First-principles data

HSE06 predicts that Co on Ga's site in zinc-blende GaAs [F-43m] (charge -1, spin 3/2, about Td symmetry, nucleus: As with 4 Ga at 2.45 to 2.46 Å, 6.18 Å from the atom with the most spin, mean of 12 alike) has a ⁷⁵As nuclear quadrupole coupling constant of -7.44 MHz, a η of 0.03, a Voronoi spin population of the atom of 0.007 electrons, an integrated s spin density inside the atomic PAW sphere of 0.001 electrons and an integrated p spin density inside the atomic PAW sphere of 0.003 electrons.